Formula, System, Functional, Remark, Result
Mg/Nb co-doped tetragonal HfO₂ (P42/nmc) with 3.12% Mg and 6.25% Nb on the cation sites, "σ = 0, single SQS configuration, Hf₂₉Nb₂MgO₆₄", PBEsol, "the same calculation in r2SCAN+rVV10 missed its lab check; the cell is held, and may deform if free; functionals disagree widely", mean static permittivity (at fixed strain) 73.7; lowest principal static permittivity (at fixed strain) 18.8; middle principal static permittivity (at fixed strain) 92.2; highest principal static permittivity (at fixed strain) 110.0
perovskite SrZrO₃ with 1 Zr replaced by C in a supercell of 8 formula units, "no residual stress, S.G. P1, a ≤ b ≤ c in the pseudocubic frame, single domain at 0 K under constant strain", LDA, the same calculation in r2SCAN+rVV10 missed its lab check, mean static permittivity 26.3; static permittivity along a 25.5; static permittivity along b 26.2; static permittivity along c 27.2
tetragonal (P42/nmc) ZrO2 with V on 3.12% of the cation sites and N on 1.56% of the anion sites, "stress-free, one quasi-random Zr31VO63N cell", LDA, the same calculation in r2SCAN+rVV10 missed its lab check, mean static permittivity (at fixed strain) 37.4; lowest principal static permittivity (at fixed strain) 22.2; middle principal static permittivity (at fixed strain) 44.6; highest principal static permittivity (at fixed strain) 45.5
"Ti-doped m-Hf₀.₅Zr₀.₅O₂ (P21/c), 12.5 cat% Ti", "epitaxially strained to the (001) plane of the polar phase at -2% biaxial strain, in its own lowest-energy orientation, single Hf₁₄Zr₁₄Ti₄O₆₄ SQS", PBEsol, not checked against measurements, "mean static permittivity (at fixed strain) 20.7; static permittivity normal to the film (at fixed strain, with its long axis along the film's normal and its twofold axis in the film's plane) 16.8; mean optical permittivity 5.45; lowest principal static permittivity (at fixed strain) 16.4; middle principal static permittivity (at fixed strain) 22.4; highest principal static permittivity (at fixed strain) 23.2"
"HfO₂ in the monoclinic P21/c phase, anion-doped with Se on 3.12% of anion sites", "supercell of Hf₃₂O₆₂Se₂, σij = 0 for all components", PBEsol, -, mean static permittivity (at fixed strain) 20.1; lowest principal static permittivity (at fixed strain) 16.4; middle principal static permittivity (at fixed strain) 20.4; highest principal static permittivity (at fixed strain) 23.4
anatase-phase TiO₂ in which 2 La and 1 W replace Ti atoms in a cell of 16 formula units, "minimum-energy configuration among those examined, no residual stress, sp. gr. P1, anatase parent-cell axes (a ≤ b), monodomain at constant strain and 0 K", LDA, "the same calculation in r2SCAN+rVV10 missed its lab check; the cell is polar, so this may be a frozen ferroelectric's response", mean static permittivity 39.5; static permittivity along a 42.6; static permittivity along b 51.5; static permittivity along c 24.4
tetragonal (P42/nmc) HfO2 with Mg on 3.12% of the cation sites and Ta on 6.25% of the cation sites, "stress-free, one quasi-random Hf29Ta2MgO64 cell", r2SCAN+rVV10, "this method missed its lab check; the tetragonal cell is distorted, and is tetragonal only on average; the cell is held, and may deform if free; functionals disagree widely", mean static permittivity (at fixed strain) 93.0; lowest principal static permittivity (at fixed strain) 17.8; middle principal static permittivity (at fixed strain) 72.7; highest principal static permittivity (at fixed strain) 188.6
monoclinic (P21/c) ZrO2 with Y on 3.12% of the cation sites and H on 1.56% of the anion sites, "stress-free, one quasi-random Zr31YO63H cell", r2SCAN, -, mean static permittivity (at fixed strain) 19.8; lowest principal static permittivity (at fixed strain) 16.4; middle principal static permittivity (at fixed strain) 20.7; highest principal static permittivity (at fixed strain) 22.2
polar orthorhombic (Pca21) Hf0.5Zr0.5O2 with Sc on 3.12% of the cation sites and F on 1.56% of the anion sites, "stress-free, one quasi-random Zr16Hf15ScO63F cell", HSE06, -, mean static permittivity (at fixed strain) 22.4; static permittivity along the long axis a (at fixed strain) 19.5; static permittivity along b (at fixed strain) 24.1; static permittivity along the polar axis c (at fixed strain) 23.7
perovskite BaZrO₃ with 6 Zr replaced by Hf in a supercell of 8 formula units, "one quasi-random cell, stress-free, space group Pmma, pseudocubic axes a ≤ b ≤ c, single domain at 0 K and fixed strain", LDA, the same calculation in r2SCAN+rVV10 missed its lab check; its symmetry isn't settled, mean static permittivity 42.0; static permittivity along a 42.6; static permittivity along b 42.7; static permittivity along c 40.7
"Hf₀.₅Zr₀.₅O₂:Y,H (P21/c monoclinic) with 6.25% cation-site Y and 3.12% anion-site H", "σ = 0, single SQS configuration, Hf₁₅Zr₁₅Y₂O₆₂H₂", PBEsol, -, mean static permittivity (at fixed strain) 18.8; lowest principal static permittivity (at fixed strain) 15.7; middle principal static permittivity (at fixed strain) 19.6; highest principal static permittivity (at fixed strain) 21.2
"P42/nmc-phase HfO₂ whose cation sites are 18.8% Pr and whose O sites are 4.69% vacant, the vacancies compensating the dopant", "σ = 0, single SQS configuration, Hf₂₆Pr₆O₆₁", HSE06, "the same calculation in r2SCAN+rVV10 missed its lab check; the tetragonal cell is distorted, and is tetragonal only on average; nearer to cubic than to tetragonal", mean static permittivity (at fixed strain) 27.0; lowest principal static permittivity (at fixed strain) 24.1; middle principal static permittivity (at fixed strain) 25.7; highest principal static permittivity (at fixed strain) 31.2